First-principles data

According to DFT (r2SCAN), Zr5Co2Ni (space group I4/mcm, no. 140) has a volume of 18 Å³ per atom.